Simulation summary

| Formula | System | Method | Remark | ⁶⁷Zn C_Q [MHz] |
|---|---|---|---|---|
| low-density amorphous InGaZnO4 (5.24 g/cm³) | Zn atom (bonded to 4 O; 3.43 Å from the defect) at interstitial H (charge +1; as a hydroxyl; nearest metals Ga at 2.4 Å, In at 2.6 Å, Zn at 3.2 Å, Zn at 3.4 Å and Ga at 3.8 Å) | HSE06 on r2SCAN geometries | such values missed their lab check; a learned potential made the glass; the structure isn't a minimum in HSE06 | 28.2 |